DFT results

r2SCAN+rVV10 run on NiP2S6 (C2) finished: hole eff. mass (b direction) = 0.92 m_e, effective hole mass along a direction 8° from the a axis = 1.5 m_e, m_h* (8° from c*) = 6.8 m_e
r2SCAN+rVV10 run on C12H12CdCl2N4 (P-1) finished: 1s-projected electron count per H site in the occupied bands = 0.6, occupied H 1s band center relative to the valence band maximum = -5.65 eV, 3p-projected electron count per Cl site in the occupied bands = 5.7, occupied Cl 3p band center relative to the valence band maximum = -1.72 eV
HSE run on apatite-type Ba5V3O12F finished: computed smallest direct gap = 5.71 eV, computed SOC-corrected band gap = 5.69 eV
r2SCAN shifted to the HSE06 gap run on Ag3TaF8 (C2/c) finished: refractive index n_b at 589 nm = 1.69, RI at 589 nm (56° from the c axis) = 1.70, index of refraction at 589 nm along a principal axis tilted 29° from a = 1.71
r²SCAN run on HfCu2Au (Pmmn) finished: minimum copper–gold bond distance d_min = 2.63 angstrom, minimum hafnium–copper bond distance d_min = 2.72 angstrom
r²SCAN run on ZnSnAsP (Cc) finished: 46 component of the elastic stiffness tensor in Voigt notation = 0.0 GPa
r²SCAN run on La2Ag5Al3 (P-4m2) finished: 11 component of the elastic stiffness tensor in Voigt notation = 95.9 GPa, 12 component of the elastic stiffness tensor in Voigt notation = 55.3 GPa, 13 component of the elastic stiffness tensor in Voigt notation = 68.4 GPa, 33 component of the elastic stiffness tensor in Voigt notation = 106 GPa, 44 component of the elastic stiffness tensor in Voigt notation = 21.7 GPa, 66 component of the elastic stiffness tensor in Voigt notation = 26.8 GPa
r²SCAN run on V2FeCo9 (P4/mmm) finished: V_zz at the V nucleus = -0.14 ×10²¹ V/m², EFG asymmetry parameter η at the V site = 0.00, V NQCC (absolute value) = 0.171 MHz, max. NQR freq. (V) = 0.037 MHz, V_zz at the Fe nucleus = 0.54 ×10²¹ V/m², EFG asymmetry parameter η at the Fe site = 0.00
r2SCAN+rVV10 run on BaBi (C2/m) finished: DOS at the Fermi level (SOC included) = 0.22 per eV per atom
r2SCAN+U run on Rb2Cu3CoF12 (P-1) finished: computed smallest direct gap = 1.01 eV
r²SCAN run on Cs3VO4 (Pnma) finished: E above hull = 0.0 meV atom⁻¹, cohesive energy per atom = 4.62 eV per atom, calculated density = 4.60 g/cm3
r²SCAN run on C40 NbGe2 (remark: metallic, and in good metals electrons carry most of the heat) finished: electron thermal conductivity k_e at 300 K (WF law) = 13 W m-1 K-1, K/G = 1.33, longitudinal wave velocity = 6.16 km s⁻¹, transverse acoustic velocity = 3.77 km s⁻¹, Debye-averaged speed of sound = 4.16 km s⁻¹, Debye temperature θ_D = 490 K, κ_min = 1.2 W m-1 K-1
r2SCAN+rVV10 run on CaFeSi (Cmme) finished: V_zz at the Si nucleus = 0.88 ×10²¹ V/m², EFG asymmetry parameter η at the Si site = 0.63
r2SCAN+rVV10 run on C14H17BF2N4 (P-1) finished: mean Bader atomic volume of carbon = 9.6 Å³, mean Bader atomic volume of hydrogen = 6.4 Å³, mean Bader atomic volume of boron = 1.2 Å³, mean Bader atomic volume of nitrogen = 12.2 Å³, mean Bader atomic volume of fluorine = 16.1 Å³
r²SCAN run on Pa2BeB10 (Pbam) finished: ρλ product along the least favorable axis = 15.5 ×10⁻¹⁶ Ω m²
r2SCAN+U run on Li6Fe2O7 (P-1) finished: conduction-band density-of-states effective mass = 5.3 m_e, effective density of states for electrons at T = 300 K = 3e+20 cm^-3, gap to the next-higher conduction band in the same spin channel = 0.20 eV, hole effective mass m_p* = 2.6 m_e, m*_DOS,h = 5.4 m_e, effective density of states at the valence band edge at 300 K = 3.2e+20 cm^-3